DFT results

Compound, Space group, System, Method, Remark, Result
orthorhombic K₂PO₃F, "Pnma, orthorhombic", "neutral potassium vacancy (V_K) (8-fold site), periodic cell with 28 atoms", DFT (PBEsol), doubtful, net spin moment of the cell 0.164 μB; largest spin moment on one atom 0.075 μB
ScGaAlN3, I4mm, "Hg substituting for Al, under -2% of biaxial strain in the (001) plane, 1 in 5", DFT (PBE), "doubtful: the moment doesn't fit the electron count, so bands are partly filled on this k-mesh", net spin moment of the cell 0.889 μB; largest spin moment on one atom 0.114 μB
pyrochlore In₂Mn₂O₇, -, "neutral interstitial manganese (Mnᵢ), periodic cell with 44 atoms", DFT (PBE), -, net spin moment of the cell 27 μB
trigonal SnSi₅C₆, "P3m1, trigonal", "substitutional phosphorus on the carbon site (P_C) (site 2 of 6), sublattice concentration 1/24", DFT (PBE), doubtful, net spin moment of the cell 0.250 μB; largest spin moment on one atom 0.029 μB
α-cristobalite SiO₂, "P4₁2₁2, tetragonal", "substitutional boron on the silicon site (B_Si), sublattice concentration 1/8", DFT (PBEsol), -, net spin moment of the cell 1 μB; largest spin moment on one atom 0.142 μB
CdHgSTe, R3m, "Cu substituting for Cd, 1 in 7", DFT-LDA, doubtful, net spin moment of the cell 0.000 μB; largest spin moment on one atom 0.000 μB
tetragonal Cd₃SSe₂, "I4̄m2, tetragonal", "neutral cadmium vacancy (V_Cd) (next to 4 Se), periodic cell with 30 atoms", r2SCAN meta-GGA, "doubtful: the moment doesn't fit the electron count, so bands are partly filled on this k-mesh", net spin moment of the cell 1.249 μB; largest spin moment on one atom 0.146 μB
tetragonal GeSi₅N₈, "I4̄, tetragonal", "substitutional antimony on the silicon site (Sb_Si) (site 2 of 2), sublattice concentration 1/10", PBEsol0, doubtful, net spin moment of the cell 0.250 μB; largest spin moment on one atom 0.051 μB
rhombohedral Sn₂S₃Te, "R3̄m, rhombohedral", "substitutional bismuth on the tellurium site (Bi_Te), sublattice concentration 1/4", PBE+D3, "doubtful: the moment doesn't fit the electron count, so bands are partly filled on this k-mesh", net spin moment of the cell 0.817 μB; largest spin moment on one atom 0.292 μB
orthorhombic Al₃PAs₂, "Imm2, orthorhombic", "neutral arsenic vacancy (V_As), periodic cell with 30 atoms", DFT (PBEsol), doubtful, net spin moment of the cell 0.998 μB
trigonal Bi₃Te₂Se, "P3m1, trigonal", "substitutional bromine on the selenium site (Br_Se) (site 1 of 2), sublattice concentration 1/6", HSE06 hybrid DFT, doubtful, net spin moment of the cell 0.500 μB; largest spin moment on one atom 0.102 μB
hexagonal InMnO₃, "P6₃/mmc, hexagonal", "neutral oxygen vacancy (V_O) (4-fold site), periodic cell with 30 atoms", HSE06 hybrid DFT, not the ground state, net spin moment of the cell 24 μB; largest spin moment on one atom 3.657 μB
orthorhombic SnO₂, "Cmmm, orthorhombic", "substitutional gallium on the tin site (Ga_Sn) (site 2 of 2), -2.4% (110) epitaxial strain, dopant fraction 1/8", DFT (PBE), doubtful, net spin moment of the cell 0.185 μB; largest spin moment on one atom 0.041 μB
In3GaSe3S, P3m1, "As substituting for S, under -3% of biaxial strain in the (0001) plane (on the ordered crystal's own axes), 1 in 4", r2SCANh, doubtful, net spin moment of the cell 0.500 μB; largest spin moment on one atom 0.110 μB
orthorhombic KMnO₂, "Pnma, orthorhombic", "neutral potassium vacancy (V_K), periodic cell with 32 atoms", DFT (PBEsol), -, net spin moment of the cell 1 μB; largest spin moment on one atom 2.994 μB
orthorhombic YScInN₃, "Imm2, orthorhombic", "substitutional mercury on the indium site (Hg_In), -1% (100) epitaxial strain, dopant fraction 1/5", r2SCAN+rVV10, doubtful, net spin moment of the cell 0.979 μB